First-principles data

DFT (PBE) run on CdHg2S3 (P3m1), (11-20) surface, 4.2 Å film finished: surface energy = 0.2 J/m2
DFT (PBEsol) run on CoNiCu (P3m1), (11-20) surface, 4.9 Å film finished: surface energy = 2.5 J/m2
MACE-MPA-0 (machine-learned potential) run on Pb6S5Se (P-3m1), (10-10) surface, 7.3 Å film finished: surface energy = 0.3 J/m2
PET-OMAD-S (machine-learned potential) run on Zn5S2Se3 (I-4m2, #119), (100) surface, 6.0 Å film finished: surface energy = 0.5 J/m2
DFT (PBEsol) run on Pb4S2SeTe (C2/m, #12), (100) surface, 7.0 Å film finished: surface energy = 0.6 J/m2
DFT (r2SCAN) run on Ga3AlP2As2 (Cm, #8), (010) surface, 9.8 Å film (remark: doubtful: it includes the strain energy of another functional's geometry) finished: surface energy = 0.8 J/m2
PW91 run on Na5Cl3I2 (C2/m), (100) surface, 18.4 Å film finished: surface energy = 0.3 J/m2
DFT (PBEsol) run on NiAl3 (nickel trialuminide) (C2/m, #12), (010) surface, 6.9 Å film finished: surface energy = 1.3 J/m2
DFT (PBEsol) run on MoP2 (molybdenum diphosphide) (Cmc2_1, #36), (010) surface, 16.7 Å film finished: surface energy = 1.6 J/m2
r²SCAN+D3(BJ) run on LiTi2O4 (Imm2, #44), (010) surface, 4.0 Å film (remark: doubtful: it includes the strain energy of another functional's geometry) finished: surface energy = 1.0 J/m2
DFT (PBE) run on fluorite-type CoSi2 (Fm-3m), (111) surface, 18.6 Å film finished: surface energy = 1.5 J/m2
DFT (PBE) run on TlInS2-II (R-3m), (11-20) surface, 7.7 Å film (remark: doubtful: it includes the strain energy of another functional's geometry) finished: surface energy = 0.1 J/m2
DFT (PBEsol) run on HfTi3N2 (Amm2), (010) surface, 3.5 Å film finished: surface energy = 2.4 J/m2
rev-vdW-DF2 run on B2 WMo (Pm-3m), (110) surface, 17.8 Å film finished: surface energy = 3.4 J/m2
MACE-MPA-0+D3(BJ) (machine-learned potential) run on SnSiO4 (Cmmm, #65), (010) surface, 6.4 Å film finished: surface energy = 1.3 J/m2
PET-OMat-S+D3(BJ) (machine-learned potential) run on Ag4WO4 (I4/mmm, #139), (110) surface, 9.9 Å film finished: surface energy = 0.7 J/m2